DFT results

## monoclinic zirconia in P2<sub>1</sub>/c, F<sub>O</sub>-Cl<sub>O</sub> pair, charge +1, spin 1/2, on the O site with 3 Zr at a mean 2.09 Å and the O site with 3 Zr at a mean 2.09 Å, about C1 symmetry, nucleus: Cl with 3 Zr at 2.45 to 2.64 Å, 1 F at 2.61 Å and 3 O at 2.69 to 2.79 Å, part of the defect, 2.45 Å from the atom with the most spin
DD-PBE0 on HSE06 geometries results
remark: the isotropic part lacks core polarization
³⁵Cl isotropic hyperfine coupling constant: -2.46 MHz
³⁵Cl dipolar hyperfine constant T (A∥ = a<sub>iso</sub> + 2T): 0.99 MHz

## amorphous mixed oxide of indium, gallium and zinc in the atomic proportions 1:1:4, Zn atom (bonded to 4 O; 3.63 Å from the defect) at an O vacancy holding one H (charge +1; as H on metal; the missing O was bonded to 1 In and 3 Zn; nearest metals Zn at 1.8 Å, Zn at 1.8 Å, Zn at 2.0 Å, In at 2.4 Å and Ga at 3.6 Å)
LAK on r²SCAN geometries results
remark: such values missed their lab check; a learned potential made the glass
C_Q(⁶⁷Zn): 16.8 MHz